Calculated properties

| formula | functional | remark | result |
|---|---|---|---|
| decomposition of surface-bound CH3NHC to surface-bound CH3NC and hydrogen adatom on Ru(0001) | harmonic transition-state theory on rev-vdW-DF2 | this method missed its lab check on barriers | log10 of the forward rate coefficient in s⁻¹ at 200 °C 3.4; log10 of the forward rate coefficient in s⁻¹ at 300 °C 5.2; log10 of the forward rate coefficient in s⁻¹ at 400 °C 6.4; log₁₀(k_−1/s⁻¹), reverse step, per site with θ = 1 for each reacting adsorbate, T = 300 °C 4.5 |
| step in which adsorbed MoHF4 and adsorbed H react to give adsorbed MoF4 and adsorbed H2 on Mo(110) | harmonic transition-state theory on r2SCAN+rVV10//rev-vdW-DF2 | the same calculation in rev-vdW-DF2 missed its lab check on barriers; only an estimate, as no saddle converged | log10 of the forward rate constant in site⁻¹ s⁻¹ at 200 °C and unit coverages -7.0; log10 of the forward rate constant in site⁻¹ s⁻¹ at 300 °C and unit coverages -3.6; log10 of the forward rate constant in site⁻¹ s⁻¹ at 400 °C and unit coverages -1.2; log₁₀(k_−1/s⁻¹), reverse step, per site with θ = 1 for each reacting adsorbate, T = 300 °C 0.2 |